DFT results

tetragonal Pt5CuP (P4/mmm) (+0.75% biaxial strain in the (001) plane) was studied in r2SCAN meta-GGA, where its density of states within about 0.2 eV of the Fermi level equals 0.751 states/eV per atom, its energy relative to the unstrained cell equals 1.767 meV/atom and its mean in-plane stress, positive in tension equals 2.404 GPa.

Within vdW-DF2, trigonal In2Al4As3Bi3 (P3m1) is found to have a volume of 33 Å³ per atom.

trigonal Mg6Rh2Pt (P-3m1) (+1% biaxial strain in the (0001) plane) was studied in r2SCAN meta-GGA, where its reflectance at 589 nm equals 54.45 %, its refractive index at 589 nm equals 2.225, its extinction coefficient at 589 nm equals 3.023, its refractive index at 193 nm equals 0.956 and its extinction coefficient at 193 nm equals 1.612.

ZrPd2NiSi4 (Pm) (+2.25% biaxial strain in the (100) plane) was studied in r2SCAN meta-GGA, where its volume equals 15 Å³ per atom.

orthorhombic Pt3MoSe6Te2 (Pmm2) was studied in r2SCAN+rVV10, where its density of states within about 0.4 eV of the Fermi level equals 0.569 states/eV per atom.

Ga2CrTeO8 (Cmmm) (on the lattice of In2CrTeO8) was studied in HSE06 hybrid DFT, where its calculated band gap equals 1.5 eV.

cubic LuRuZn4 (F-43m) was studied in r2SCAN meta-GGA, where its formation energy equals -0.3 eV per atom.

monoclinic C2H6Hg2O6S2 (C2/c) was studied in r2SCAN+D3(BJ), where its calculated smallest direct gap equals 3.518 eV.